First-principles data

Mo2C (molybdenum carbide) (Pbcn, #60), oxygen trapped by the carbon vacancy by RPBE on rescaled r²SCAN geometries (remark: not checked against measurements; the lowest interstitial has a host atom off its site, which may take a high barrier to reach; in the undisturbed crystal it would dissolve less, bind to vacancies more strongly and perhaps move faster) => log10 of the vacancy concentration per host atom required to trap 50% of the O at 100 °C -18.0, log10 of the vacancy concentration per host atom required to trap 50% of the O at 400 °C -10.2, log10 of the vacancy concentration per host atom required to trap 50% of the O at 800 °C -6.6